Calculated properties

At the DFT-r2SCAN level, an Al atom occupying a Si lattice site (Al_Si) (site 1 of 4) in TiSi2C3 in Cm (on 1 of 16 sublattice sites) shows an energy of substitution of 1.4 eV.